Computed values

bare W(110), Hf(NO3)4 adsorbed on a full inhibitor layer of butanethiol (bound by BuSH → C4H9S* + ½ H2; 6.1 per nm²), less one molecule per cell,, 1.48 nm² cell
functional: r2SCAN+rVV10
remark: the adsorbed precursor is ionized, so this holds only at about one per cell; the reference layer relaxed to a lower form
nearest-neighbor distance from the molecule's O to inhibitor H: 2.49 angstrom
Δz of the precursor's Hf from the undisturbed layer's top heavy atom, positive above it: 2.0 angstrom
Bader charge of the adsorbate: -0.58 e

a-SiO2 (F coverage: 4.1 nm⁻²), bis(ethylbenzene)molybdenum adsorbed, 1.45 nm² cell
functional: rev-vdW-DF2//r2SCAN+rVV10
remark: not checked against measurements; a structure isn't fully relaxed; one patch of a glass that a learned potential made; the slab has a lower form
adsorption energy for molecular (undissociated) adsorption, negative if favourable: -0.65 eV

a-Al2O3 with an OH site density of 7.2 sites/nm², reaction MoCl5 → MoCl4* + Cl* at a full inhibitor layer of FC6H4NH2 (bound by FC6H4NH2 + OH* → C6H5NF* + H2O; 3.6 per nm²), less one molecule per cell,, 1.11 nm² cell
functional: optB88-vdW//r2SCAN+rVV10
remark: not checked against measurements; an unconfirmed saddle; one patch of a glass that a learned potential made; the slab has a lower form
transition-state energy relative to the separated reactants: -0.43 eV
activation barrier from the adsorbed state: 0.79 eV
shift of the transition-state energy by the inhibitor, inhibited less uninhibited surface, each at its best site: 1.15 eV

bare TiN(100) surface, MoO2Cl2 adsorbed on a full inhibitor layer of 1,2-ethanedithiol (bound by ethanedithiol → C2H5S2* + ½ H2; 3.4 per nm²), 1.78 nm² cell
functional: transition-state theory on r2SCAN+rVV10
remark: not checked against measurements; the inhibitors move aside, over an unknown barrier; the reference layer relaxed to a lower form; with estimated vibrations
Arrhenius activation energy for molecular desorption (400 °C): 2.20 eV
lg(A/s⁻¹) for desorption of the undissociated molecule, T = 400 °C: 19.1
base-10 logarithm of the rate constant for desorption of the intact molecule in s⁻¹ at 250 °C: -2.2
base-10 logarithm of the rate constant for desorption of the intact molecule in s⁻¹ at 400 °C: 2.6
base-10 logarithm of the rate constant for desorption of the intact molecule in s⁻¹ at 550 °C: 5.6

Si(110) surface with each topmost Si atom capped by one hydrogen atom, reaction Si-H* + HfCp(NMe2)3 → Si-Hf(NMe2)3* + CpH (HfCp(NMe2)3 = (cyclopentadienyl)tris(dimethylamido)hafnium), 1.25 nm² cell
functional: HSE06-D3(BJ)//r2SCAN+rVV10
remark: not checked against measurements; the gaseous product is hardly bound there
reaction energy from the separated reactants to the adsorbed products: 1.35 eV

native oxide of Co metal (wurtzite CoO(0001) model, 5.7 bridging OH groups per nm²), tetrakis(dimethylamido)hafnium adsorbed on a full inhibitor layer of butylphosphonic acid (bound by BuPO3H2 → PC4H10O3* + H*; 2.8 per nm²), less one molecule per cell,, 1.40 nm² cell
functional: optB88-vdW//r2SCAN+rVV10
remark: not checked against measurements; includes a rearrangement of the surface; this method nearly closes the oxide's gap
adsorption energy for molecular (undissociated) adsorption, negative if favourable: -1.60 eV

clean Cu(111), reaction RuO4 → RuO3* + O* at a full inhibitor layer of 1-octanethiol (bound by OctSH → C8H17S* + ½ H2; 6.1 per nm²), 1.48 nm² cell
functional: optB88-vdW//r2SCAN+rVV10
remark: not checked against measurements; from a constrained structure, not a true saddle; the top may be a constrained point on the way into the layer
transition-state energy relative to the separated reactants: 1.50 eV
shift of the transition-state energy by the inhibitor, inhibited less uninhibited surface, each at its best site: 3.40 eV

hydroxylated monoclinic HfO2(-111), with 2.3 terminal OH and 2.3 bridging OH per nm², tetrakis(dimethylamido)hafnium adsorbed on a full inhibitor layer of aniline (bound by aniline + OH* → C6H6N* + H2O; 4.6 per nm²), less one molecule per cell,, 1.31 nm² cell, gas at 10 Pa
functional: transition-state theory on ωB97M-V//r2SCAN+rVV10
remark: not checked against measurements; with estimated vibrations
log10 of the fractional coverage of physisorbed or chemisorbed intact molecules in equilibrium with the gas at 250 °C, not counting reactions: -7.7

OH-terminated disordered RuO2 layer on Ru(0001) at 3.8 OH/nm², modelling native ruthenium oxide, reaction Ru(EtCp)2 → C14H17Ru* + H* (by C-H scission; Ru(EtCp)2 = bis(ethylcyclopentadienyl)ruthenium) at a full inhibitor layer of acetic acid (bound by AcOH + OH* → C2H3O2* + H2O; 3.8 per nm²), 1.57 nm² cell
functional: r2SCAN+rVV10
remark: not checked against measurements; one patch of a glass that a learned potential made
reaction energy from the separated reactants to the adsorbed products: -0.30 eV

clean Ru(0001), reaction HfCl4 → HfCl4* (between the inhibitors) at a full inhibitor layer of ethanol (bound by EtOH → C2H5O* + ½ H2; 5.7 per nm²), 1.57 nm² cell, gas at 10 Pa
functional: transition-state theory on r2SCAN+rVV10
remark: not checked against measurements; from a constrained structure, not a true saddle; the inhibitors move aside, over an unknown barrier; the top may be a constrained point on the way into the layer; with estimated vibrations
Arrhenius activation energy for reaction from the adsorbed state (250 °C): 0.25 eV
log10 of the first-order rate constant for reaction of the adsorbed species, in s⁻¹, at 250 °C: 9.7

clean Mo(110), MoO2Cl2 adsorbed on a full inhibitor layer of CF3C2H4SH (bound by CF3C2H4SH → C3H4SF3* + ½ H2; 5.9 per nm²), 1.54 nm² cell
functional: optB88-vdW//r2SCAN+rVV10
remark: not checked against measurements; it binds more strongly between the inhibitors; its electronic state is in doubt
adsorption energy for molecular (undissociated) adsorption, negative if favourable: -0.39 eV

hydroxylated (0001) surface of wurtzite ZnO with 5.6 bridging OH groups per nm², bis(ethylcyclopentadienyl)ruthenium adsorbed, 1.08 nm² cell
functional: transition-state theory on HSE06-D3(BJ)//r2SCAN+rVV10
remark: not checked against measurements; the polar slab has an unscreened field
Arrhenius activation energy for molecular desorption (250 °C): 1.07 eV
base-10 logarithm of the rate constant for desorption of the intact molecule in s⁻¹ at 150 °C: 5.0
base-10 logarithm of the rate constant for desorption of the intact molecule in s⁻¹ at 250 °C: 7.4
base-10 logarithm of the rate constant for desorption of the intact molecule in s⁻¹ at 350 °C: 9.0
base-10 logarithm of the rate constant for desorption of the intact molecule in s⁻¹ at 450 °C: 10.2